Calculated properties

r2SCAN meta-GGA gives AuCoP in F-43m a mean density of states in a window of roughly ±0.2 eV centred on E_F of 0.395 states/eV per atom, a Fermi-surface average of v_F of 6.734 10⁵ m/s, a spin polarization near the Fermi level of 7.04 % and a largest single-site spin moment (m_max) of 1.581 μ_B.
DFT (PBEsol) gives monoclinic AgZn4Al2 in C2/m, monoclinic (remark: doubtful) a mean density of states in a window of roughly ±0.2 eV centred on E_F of 0.338 states/eV per atom.
r2SCAN meta-GGA gives orthorhombic Hf5ZrGa2N2 in Amm2, orthorhombic (lattice fixed to that of ZrV5Ga2N2) a mean density of states in a window of roughly ±0.2 eV centred on E_F of 0.511 states/eV per atom.
r2SCAN+SOC predicts that trigonal CuAu in P-3m1, trigonal has a mean density of states in a window of roughly ±0.2 eV centred on E_F of 0.302 states/eV per atom and a Fermi-surface average of v_F of 10.82 10⁵ m/s.
WC predicts that La2Pt2Zn in Immm has a mean density of states in a window of roughly ±0.2 eV centred on E_F of 0.706 states/eV per atom.
r2SCAN+SOC predicts that cubic Ni3In in Pm-3m, cubic ([001] axis strained uniaxially by -2.4%) has a mean density of states in a window of roughly ±0.2 eV centred on E_F of 0.722 states/eV per atom, a largest single-site spin moment (m_max) of 0.359 μ_B and a largest single-atom μ_orb (magnitude) of 0.025 μ_B.
vdW-DF3-opt2 gives tetragonal Ag2CuSnS4 in I-4, tetragonal a mean density of states in a window of roughly ±0.2 eV centred on E_F of 0.626 states/eV per atom.
DFT (PBEsol) predicts that Mg3Pd4In2 in P-3m1 (on the lattice of Mg3Pd4Al2) has a mean density of states in a window of roughly ±0.2 eV centred on E_F of 0.337 states/eV per atom.
BEEF-vdW predicts that YCuGe in P63mc has a mean density of states in a window of roughly ±0.2 eV centred on E_F of 0.222 states/eV per atom.
r2SCAN+SOC predicts that cubic ZrAgPdAl in F-43m, cubic has a mean density of states in a window of roughly ±0.2 eV centred on E_F of 0.385 states/eV per atom and a Fermi-surface average of v_F of 4.940 10⁵ m/s.
WC predicts that tetragonal TiNbMoZn in P4mm, tetragonal ([001] axis strained uniaxially by -3%) has a mean density of states in a window of roughly ±0.2 eV centred on E_F of 0.806 states/eV per atom and a Fermi-surface average of v_F of 2.920 10⁵ m/s.
DFT (PBEsol) predicts that orthorhombic Ag2Au in Immm, orthorhombic has a mean density of states in a window of roughly ±0.2 eV centred on E_F of 0.264 states/eV per atom, a Fermi-surface average of v_F of 11.53 10⁵ m/s, a direction-averaged Drude plasma frequency of 8.153 eV and a direction-averaged ρλ of 9.816 10⁻¹⁶ Ω m².